Simulation summary

SCAN run on HfTa2ZrSi4 (Pmm2), +1% biaxial strain in the (001) plane finished: N(E) within ~0.2 eV of EF = 0.397 states/eV per atom